First-principles data

formula  space group  case  theory  remark  result
bare W(110)  -  reaction Hf(NEtMe)4 → C12H31HfN4* + H* (by C-H scission; Hf(NEtMe)4 = tetrakis(ethylmethylamido)hafnium) at a full inhibitor layer of acetic acid (bound by AcOH → C2H3O2* + ½ H2; 7.4 per nm²), 1.48 nm² cell, gas at 10 Pa  transition-state theory on rev-vdW-DF2//r2SCAN+rVV10  not checked against measurements; from a constrained structure, not a true saddle; the inhibitors move aside, over an unknown barrier; with estimated vibrations  Arrhenius activation energy of the reaction from the adsorbed state at 250 °C 3.81 eV; log10 of the surface reaction rate constant relative to the adsorbed state, k in s⁻¹, T = 250 °C -27.3; log10 of the reactive sticking coefficient at 250 °C -43.3
elementary step Al(C2H5)* + * → Al* + C2H5* on RhAl(110) (Al/Rh termination)  -  -  optB88-vdW//rev-vdW-DF2  this method puts whole depositions too far uphill  reaction energy with each species adsorbed separately 0.92 eV
hydroxylated (-111) face of monoclinic-phase HfO2 with singly coordinated OH at 2.3 nm⁻² and bridging OH at 2.3 nm⁻²  -  band of the O-H stretch of weakly hydrogen-bonded OH bonded to two Hf (one mode per cell) at the reacting site after the step OH* + aniline → NHPh* + H2O, 1.3 nm² cell  r2SCAN+rVV10  the product may have lower forms  average length of the stretching bonds 0.973 Å; interatomic force constant along the bond axis, from the Cartesian Hessian 44.1 eV/Å²; HB length (H...N) 2.31 Å
a-SiO2 (4.1 OH/nm²)  -  MoO2Cl2 adsorbed on a full inhibitor layer of (3-aminopropyl)triethoxysilane (bound by APTES + H* → SiC7H18NO2* + C2H6O; 1.4 per nm²), less one molecule per cell,, 1.45 nm² cell  transition-state theory on rev-vdW-DF2//r2SCAN+rVV10  not checked against measurements; one patch of a glass that a learned potential made; the slab has a lower form; with estimated vibrations  activation energy of non-dissociative desorption at 400 °C (Arrhenius) 0.87 eV; log10 of the molecular desorption rate constant in s⁻¹ at 250 °C 9.6; log10 of the molecular desorption rate constant in s⁻¹ at 400 °C 11.5; log10 of the molecular desorption rate constant in s⁻¹ at 550 °C 12.6
clean copper (111) surface  -  (cyclopentadienyl)tris(dimethylamido)hafnium adsorbed on a full inhibitor layer of trichloro(propyl)silane (bound by Si(nPr)Cl3 → SiC3H7Cl2* + Cl*; 2.0 per nm²), less one molecule per cell,, 1.48 nm² cell  r2SCAN+rVV10  the inhibitors move aside, over an unknown barrier  d(C_ads–Cu_surf), shortest 2.46 Å; z-position of the precursor Hf relative to the top heavy atom of the undisturbed layer 0.6 Å; total Bader charge of the adsorbed molecule 0.17 e
S substituting for Si at the coincidence interface of Si-terminated CoSi2(111) with Si-terminated 3C-SiC(111)  -  substituting on the most compressed Si site, one solute atom per 1.10 nm², matched at 9:13 surface cells, rotated by 13.9°, SiC strained by 1.5% and 1.5%  r²SCAN  not checked against measurements; an idealized interface, with no sites tried inside the SiC  energy of the segregated solute minus that of the solute on a substitutional site in bulk CoSi2 0.34 eV
amorphous In-Ga-Zn-O (In:Ga:Zn = 4:2:3)  -  O atom (bonded to 2 In and 1 Ga; 3.19 Å from the defect) at an O vacancy holding two H (charge 0; as two H on metals; the missing O was bonded to 2 In and 2 Ga; nearest metals Ga at 1.7 Å, Ga at 2.2 Å, In at 2.4 Å, In at 2.4 Å and Zn at 3.6 Å)  LAK on r2SCAN geometries  such values missed their lab check; a learned potential made the glass  ¹⁷O quadrupole coupling constant (C_Q) 4.78 MHz
amorphous Si3N4 with 4.3 NH2 and 4.3 NH per nm²  -  reaction Mo(CO)6 → MoC6O6(NH2)* (in which the surface's Si-N bond parts, with what it took from the surface in brackets) at a full inhibitor layer of acetic acid (bound by AcOH + NH2* → C2H3O2* + NH3; 4.3 per nm²), 1.16 nm² cell, gas at 10 Pa  transition-state theory on HSE06-D3(BJ)//r2SCAN+rVV10  not checked against measurements; its edge-sharing tetrahedra may be unusually reactive; one patch of a glass that a learned potential made; the slab has a lower form; with estimated vibrations  log10(r_net / s⁻¹) per site at 150 °C, competing reactions neglected -13.7; log10(r_net / s⁻¹) per site at 250 °C, competing reactions neglected -11.1; log10(r_net / s⁻¹) per site at 350 °C, competing reactions neglected -9.5
a Ge dangling bond (backed by two Si and one Ge) near the interface of SiO2 on relaxed Si0.75Ge0.25(001)  -  1.4 Å into the Si0.75Ge0.25 from interface 1, Fermi level at the VBM of Si0.75Ge0.25, against H2 molecules  r²SCAN  one site in one model; not checked against measurements  formation energy relative to the H-passivated site (q = +1) 0.86 eV; formation energy relative to the H-passivated site (q = 0) 0.74 eV; formation energy relative to the H-passivated site (q = -1) 1.28 eV
pristine (100) surface of TiN  -  reaction [C4H9S]* + WCl5 → Cl* + [C4H9S]WCl4 at a full inhibitor layer of butanethiol (bound by BuSH → C4H9S* + ½ H2; 5.6 per nm²), less one molecule per cell,, 1.78 nm² cell, gas at 10 Pa  transition-state theory on rev-vdW-DF2//r2SCAN+rVV10  not checked against measurements; from a constrained structure, not a true saddle; in the adsorbed product the ligand only bridges to the surface; its electronic state is in doubt; other bonds change too; the reference layer relaxed to a lower form; the top may be a constrained point on the way into the layer; with estimated vibrations  log10(r_net / s⁻¹) per site at 250 °C, competing reactions neglected -6.6; log10(r_net / s⁻¹) per site at 400 °C, competing reactions neglected -5.4; log10(r_net / s⁻¹) per site at 550 °C, competing reactions neglected -4.6
pristine TiC(100) against an amorphous SiO2 surface carrying 4.1 OH groups per nm²  -  initial uptake of HfCl4 after the inhibitor butanethiol (100 Pa; a full layer wherever it stays), precursor at 10 Pa  transition-state theory on r2SCAN+rVV10 (no better than guessing on published processes)  this method missed its lab check on sticking probabilities; first steps on ideal surfaces, not a film's selectivity; one patch of a glass that a learned potential made; the slab has a lower form; this approach missed its lab check on selectivity  orders of magnitude in uptake-rate ratio, TiC(100) over SiO2, at 150 °C 0.0; orders of magnitude in uptake-rate ratio, TiC(100) over SiO2, at 250 °C 0.0; orders of magnitude in uptake-rate ratio, TiC(100) over SiO2, at 350 °C 0.0
gas-phase dissociative ionization e⁻ + HfCl4(SMe2) → HfCl3(SMe2) + Cl⁺ + 2 e⁻  -  -  B2GP-PLYP-D3(BJ)//ωB97X-D3(BJ)  not checked against measurements  thermodynamic energy threshold E_thr at 0 K 18.09 eV
Si  Fd-3m  (111) ISF, under 2% tensile biaxial strain in the plane  LDA on r2SCAN geometries  not checked against measurements  planar fault energy 63.2 mJ/m²
clean ruthenium (0001) surface  -  bis(acetylacetonato)dicarbonylruthenium adsorbed on a full inhibitor layer of (dimethylamino)trimethylsilane (bound by SiMe3(NMe2) → SiC5H14N* + ½ H2; 1.9 per nm²), less one molecule per cell,, 1.57 nm² cell, gas at 10 Pa  transition-state theory on optB88-vdW//r2SCAN+rVV10  not checked against measurements; with estimated vibrations  log10 θeq of the intact molecule at 250 °C, neglecting reactions 0.0
polar orthorhombic (Pca21) HfO2 with Al on 12.5% of the cation sites and compensating vacancies on 3.12% of the O sites, with the dopants clustered on neighbouring sites  -  stress-free, Hf28Al4O62 cell  LDA  not checked against measurements  lattice parameter a 5.174 Å; unit-cell edge b 4.936 Å; c-axis lattice parameter 4.977 Å
free pair of neutral carbon and thallium atoms  -  lowest electronic state found, head-on collision, by centre-of-mass energy  scalar-relativistic ωB97M-V  not checked against measurements  classical turning point at 300 eV 0.672 Å; classical turning point at 1000 eV 0.461 Å; classical turning point at 3000 eV 0.3052 Å